Computed values

Formula	Symmetry	Case	Theory	Remark	Result
cubic spinel germanium(IV) nitride	-	point defect Rh_{Ge} (4-fold site), 1-in-12 replacement	DFT (PBEsol)	doubtful: the moment doesn't fit the electron count, so bands are partly filled on this k-mesh	net spin moment of the cell 0.549 μB; largest spin moment on one atom 0.250 μB
Sr3Al2Hf3O12	R3	neutral Al vacancy (site 1 of 2), 40-atom cell	DFT (PBEsol)	-	net spin moment of the cell 3 μB; largest spin moment on one atom 0.449 μB
hexagonal perovskite Nb4Ba5O15	-	point defect Al_{Nb} (3-fold site), 1-in-4 replacement	EV93	-	net spin moment of the cell 2.008 μB; largest spin moment on one atom 0.526 μB
Na5PuO6	C2/m	P substituting for O (site 1 of 2), 1 in 18	PBEsol+SOC	doubtful: the moment doesn't fit the electron count, so bands are partly filled on this k-mesh	net spin moment of the cell 3.635 μB; largest spin moment on one atom 1.201 μB; largest orbital moment on one atom, in size 0.701 μB